DFT results

compound & case & theory & remark & result \\
\hline
a-SiO2 (4.1 OH/nm²) & reaction O-[C3H9Si]* + HfCp(OMe)3 → O-Hf(C5H5)(OMe)2* + [C3H9Si]OMe (HfCp(OMe)3 = (cyclopentadienyl)trimethoxohafnium) at a full inhibitor layer of (dimethylamino)trimethylsilane (bound by SiMe3(NMe2) + H* → SiC3H9* + C2H7N; 2.8 per nm²), surface cell area 1.45 nm² & HSE06-D3(BJ)//r²SCAN+rVV10 & not checked against measurements; one patch of a glass that a learned potential made; the slab has a lower form & TS energy relative to separated reactants 0.95 eV; energy barrier with respect to the adsorbed state 1.72 eV; reaction energy with the products still adsorbed, referenced to the separated reactants -0.20 eV; ΔE, separated reactants → separated products -0.01 eV \\
amorphous Si3N4 with 4.3 NH2 and 4.3 NH per nm² & reaction N-H* + Ru(EtCp)2 → N-Ru(EtCp)* + EtCpH (Ru(EtCp)2 = bis(ethylcyclopentadienyl)ruthenium) at a full inhibitor layer of HCOOH (bound by HCOOH + NH2* → CHO2* + NH3; 4.3 per nm²), 1.16 nm² cell & HSE06-D3(BJ)//r²SCAN+rVV10 & not checked against measurements; its edge-sharing tetrahedra may be unusually reactive; one patch of a glass that a learned potential made; the slab has a lower form & TS energy relative to separated reactants 2.09 eV; energy barrier with respect to the adsorbed state 3.26 eV; increase in TS energy caused by the inhibitor, relative to the uninhibited surface, each at its best site 0.41 eV; reaction energy with the products still adsorbed, referenced to the separated reactants 0.99 eV; ΔE, separated reactants → separated products 2.24 eV \\
Ru (0001), bare & reaction [C4H9S]* + Ti(NMe2)4 → NMe2* + [C4H9S]Ti(NMe2)3 (Ti(NMe2)4 = tetrakis(dimethylamido)titanium) at a full inhibitor layer of butanethiol (bound by BuSH → C4H9S* + ½ H2; 5.7 per nm²), surface cell area 1.57 nm² & optB88-vdW//r²SCAN+rVV10 & not checked against measurements; a structure isn't fully relaxed; a surface atom is drawn up, over an unknown barrier; an inhibitor lifts off the surface, over an unknown barrier; from a constrained structure, not a true saddle; its electronic state is in doubt & TS energy relative to separated reactants 5.91 eV; energy barrier with respect to the adsorbed state 6.72 eV \\